First-principles data

monoclinic Rb2VSe5 in C2, (0 0 1) face, thickness t = 4.9 Å by DFT (PBEsol) (remark: not the ground state) -> surface energy 0.24 J/m²
monoclinic CuAuF5 in C2/c, neutral vacancy on the Cu sublattice (VCu), calculated in a cell of 28 atoms by hybrid DFT (HSE06) (remark: doubtful) -> calculated widest gap near the Fermi level 1.854 eV
ThCr2Si2-type BaRh2As2 by AM05 -> density of states within about 0.4 eV of the Fermi level 0.691 states/eV per atom
tetragonal Pd15CuIn4 in P4/mmm, neutral vacancy on the Pd sublattice (VPd) (site 5 of 6), calculated in a cell of 40 atoms by DFT (r2SCAN) -> mean outward shift of the defect site's first shell of neighbours -0.051 Å, largest shift of a host atom 0.156 Å
HfZr3N4 in P4/mmm by hybrid DFT (HSE06) -> density of states within about 0.4 eV of the Fermi level 0.285 states/eV per atom
orthorhombic K2LiGaAs2 in Cmce, Zn-on-Ga substitution (ZnGa), 1 in every 4 substituted by DFT (r2SCAN) (remark: doubtful) -> net spin moment of the cell 0.482 μB, largest spin moment on one atom 0.043 μB
Nb4Co3Ni3Al2 in Pm by DFT (PBEsol) -> bulk modulus 216 GPa
trigonal Ru5Rh3Pt2 in P3m1 by WC -> density of states within about 0.4 eV of the Fermi level 1.176 states/eV per atom
cubic MgHfRhGa in F-43m, neutral vacancy on the Ga sublattice (VGa), calculated in a cell of 32 atoms by DFT (r2SCAN) -> density of states within about 0.4 eV of the Fermi level 0.470 states/eV per atom
tetragonal HfZr2Zn3 in P4/mmm, (1 0 1) face, thickness t = 12.4 Å by hybrid DFT (HSE06) -> calculated band gap 0.00 eV
monoclinic MgZnCd3STe4 in Cc by revTPSS -> calculated band gap 0.99 eV
hexagonal Zr6VTe2 in P-62m, Br-on-Te substitution (Br_Te), with 25% bromine by DFT-LDA -> density of states within about 0.4 eV of the Fermi level 0.896 states/eV per atom
YCuSTe in P21/c, (010) surface, 11.0 Å film by vdW-DF (remark: doubtful: it includes the strain energy of another functional's geometry) -> surface energy 0.77 J/m²
Ta3Mo in P21/m, (100) surface, 10.6 Å film by mBEEF (remark: doubtful: it includes the strain energy of another functional's geometry) -> surface energy 2.88 J/m²
tetragonal ZnSe in P42/mnm by HSEsol -> calculated smallest direct gap 2.421 eV [experiment: ZnSe (cubic, F-43m): band gap 2.8 eV]
La4Pd2Sn5 in C2/m by DFT (PBEsol) -> calculated band gap 0.00 eV
orthorhombic Ga4B2P4SbAs in C222 by DFT-LDA (remark: doubtful: it includes the strain energy of another functional's geometry) -> energy of formation -0.08 eV per atom
monoclinic In2Ga3P4As in Cm, neutral vacancy on the In sublattice (VIn) (next to 3 As and 1 P), 30 atoms per supercell, pure elements as reference by SevenNet-0 (machine-learned potential) -> defect formation energy 1.42 eV
Zr3O, (11-20) film, about 11 Å thick, with Hf for the outermost Zr by HISS -> calculated band gap 0.00 eV
IrPtGe2 in P21/m, (001) surface, 12.4 Å film by DFT (PBEsol) -> work function 4.53 eV
CaMn7O12 in Im-3 by HSE12 (remark: not the ground state) -> largest spin moment on one atom 3.614 μB
Ti2NiAl in I4/mmm, neutral Al vacancy, 32-atom cell by DFT (r2SCAN) -> density of states within about 0.4 eV of the Fermi level 1.014 states/eV per atom
BaBi2F12 in P-1, sheet, 2 layers by r²SCAN+D3(BJ) -> mean distance to the nearest neighbour 2.054 Å, height between the outermost atoms 17.10 Å, mean spacing of the layers 8.889 Å
orthorhombic TaNb2WP4 in Pmm2, Ti-on-Nb substitution (TiNb) (site 2 of 2), 1 in every 8 substituted by DFT (r2SCAN) -> substitution energy -0.37 eV
MgCo5Ga4 in P4/mmm, (110) surface, 4.1 Å film by DFT (PBEsol) -> mean distance to the nearest neighbour 2.443 Å, distance between the film's outermost nuclei 2.945 Å, shortest distance between two atoms 2.333 Å
HfZrCS in P-6m2, Se substituting for S (next to 6 Hf), 1 in 8 by PET-MAD-S 1.6 (machine-learned potential) -> substitution energy 0.87 eV
triclinic Li4Ga4S4Te3Se in P1 by DFT (r2SCAN) -> volume 23.9 Å³ per atom
TiTa5Ni2 in P-4m2 by EAM (force field) -> bulk modulus 130 GPa
tetragonal Rh5Ge7 in I4mm, neutral vacancy on the Ge sublattice (VGe) (site 3 of 3), in the germanium-rich limit, using a cell of 36 atoms by optB88-vdW (remark: doubtful: it includes the strain energy of another functional's geometry) -> defect formation energy 1.34 eV
triclinic AlBiS2 in P-1 by DFT (PBEsol) -> volume 21.6 Å³ per atom
monoclinic La5Ir2Zn5 in C2/m, (1 0 0) face, thickness t = 17.2 Å by hybrid DFT (HSE06) (remark: doubtful: it includes the strain energy of another functional's geometry) -> surface energy 0.90 J/m²
hexagonal RuIr3Co3 in P63/m, Fe-on-Ru substitution (FeRu), 1 in every 4 substituted by hybrid DFT (HSE06) -> density of states within about 0.4 eV of the Fermi level 0.418 states/eV per atom, spin polarisation near the Fermi level 7.63 %, largest spin moment on one atom 3.426 μB